First-principles data

[RPBE-D3//r²SCAN+rVV10] adsorbed SiI4 on alpha-cristobalite SiO2(101), 4.9 single SiOH/nm², molecular adsorption, coverage 0.61 nm⁻² (remark: the same calculation in r2SCAN+rVV10 missed its lab check): ΔE_ads (negative means binding) = -0.59 eV
[rev-vdW-DF2] Zr(NEtMe)4 adsorbed on Mo(110), with half a layer of O in threefold hollows (2×1), coverage 0.55 per nm², intact (remark: not checked against measurements; at best metastable, as a reacted form is lower in r2SCAN+rVV10): ΔE_ads (negative means binding) = -2.03 eV
[optB88-vdW//rev-vdW-DF2] IrF6 on the (111) surface of iridium precovered with 11.6 aluminum atoms per nm², A = 1.03 nm² (remark: the same calculation in rev-vdW-DF2 missed its lab check on clean surfaces; the surface itself rearranges; an adsorbed state may be short-lived; it may split as it lands; the search may have missed a lower arrangement of the layer): binding energy to the surface (negative if bound) = -7.23 eV
[HSE06-D3//r²SCAN+rVV10] trisilylamine adsorbed on Si(111), with one H on each top Si atom, coverage 0.87 per nm², intact (remark: not checked against measurements): ΔE_ads (negative means binding) = -0.54 eV
[rev-vdW-DF2//r²SCAN+rVV10] Ru(EtCp)2 adsorbed on fluorinated α-Al2O3(0001), with 15.3 bridging F per nm², molecular adsorption, coverage 0.73 nm⁻² (remark: not checked against measurements): ΔE_ads (negative means binding) = -0.55 eV
[r²SCAN+rVV10] acetic acid adsorbed on β-Si3N4(0001) with 6.0 OH and 6.0 NH per nm², molecular adsorption, coverage 0.67 nm⁻² (remark: not checked against measurements; the surface is metastable, as it has a lower form): ΔE_ads (negative means binding) = -0.83 eV
[vdW-DF2] ZrCp(NMe2)3 adsorbed on θ-TaN(0001), with a full layer of NH in the places of the next N, molecular adsorption, coverage 1.12 nm⁻² (remark: not checked against measurements; an idealized termination): ΔE_ads (negative means binding) = -0.85 eV
[r²SCAN+rVV10] hydroxylated monoclinic ZrO2(-111) (4.5 bridging OH per nm²) with adsorbed PH3, molecular adsorption, coverage 0.75 nm⁻² (remark: not checked against measurements): ΔE_ads (negative means binding) = -0.60 eV
[RPBE//rev-vdW-DF2] SiBrI3 adsorbed on Si-terminated C54-TiSi2(111) (remark: the same calculation in rev-vdW-DF2 missed its lab check): binding energy to the surface (negative if bound) = 0.38 eV, energy of formation from HBr(g), SiH4(g), HI(g) and H2(g) = -2.01 eV
[r²SCAN+rVV10//rev-vdW-DF2] AlF2I(ads) on RhAl(110) with Al/Rh termination (remark: the same calculation in rev-vdW-DF2 missed its lab check; a pose with a barely broken bond is lower; some starts fell apart, so it may be short-lived): binding energy to the surface (negative if bound) = -2.30 eV, formation energy w.r.t. Al(s) + HF(g) + HI(g) + H2(g) = -5.77 eV
[rev-vdW-DF2] HCOOH adsorbed on W(110), with half a layer of O in threefold hollows (2×1), coverage 0.88 per nm², intact (remark: not checked against measurements; at best metastable, as a reacted form is lower in r2SCAN+rVV10): ΔE_ads (negative means binding) = -1.06 eV
[RPBE-D3//r²SCAN+rVV10] MoOCl4 adsorbed on fluorinated monoclinic HfO2(-111), with 18.3 F per nm², coverage 0.76 per nm², intact (remark: not checked against measurements; the surface is metastable, as it has a lower form): ΔE_ads (negative means binding) = -0.61 eV
[rev-vdW-DF2] Al(CH3)3 adsorbed on Al/Sc-terminated Al3Sc(111) precovered with 10.3 Sc per nm², 1.16 nm² cell (remark: this method missed its lab check on clean surfaces; the surface itself rearranges; the program warned about an electronic state): binding energy to the surface (negative if bound) = -2.58 eV, shift in adsorption energy vs. the clean surface (positive if weaker) = -1.50 eV
[r²SCAN+rVV10] ZnCl2 adsorbed on the hydroxylated (010) surface of β-Ga2O3 bearing 5.8 terminal OH/nm² and 5.8 bridging OH/nm², molecular adsorption, coverage 0.73 nm⁻² (remark: not checked against measurements; partly dissociated, with a bond stretched by over 18%): ΔE_ads (negative means binding) = -2.02 eV
[vdW-DF2] SbBr3 on clean Cu(111), molecular adsorption, coverage 1.14 nm⁻² (remark: the same calculation in r2SCAN+rVV10 missed its lab check; at best metastable, as a reacted form is lower in r2SCAN+rVV10): ΔE_ads (negative means binding) = -0.54 eV
[r²SCAN+rVV10//rev-vdW-DF2] Rh(CH2CHCH2)3 on the (111) surface of rhodium precovered with 10.2 oxygen atoms per nm², A = 1.57 nm² (remark: the same calculation in rev-vdW-DF2 missed its lab check on clean surfaces; the slab's lower magnetic state isn't used): binding energy to the surface (negative if bound) = -1.82 eV